Simulation summary

r2SCAN+rVV10 gives the reaction O-[C8H11O2Si]* + MoCl5 → O-MoCl4* + [C8H11O2Si]Cl at a full inhibitor layer of trimethoxy(phenyl)silane (bound by SiPh(OMe)3 + H* → SiC8H11O2* + CH4O; 2.1 per nm²) on OH-terminated amorphous SiO$_{2}$ (4.1 OH nm⁻²) (1.45 nm² cell) (remark: an unconfirmed saddle; one patch of a glass that a learned potential made; the slab has a lower form) a reacting Si-Cl distance at the transition state of 2.43 Å, a reacting Mo-O distance at the transition state of 2.04 Å, a reacting Si-O distance at the transition state of 2.18 Å and a reacting Mo-Cl distance at the transition state of 2.42 Å.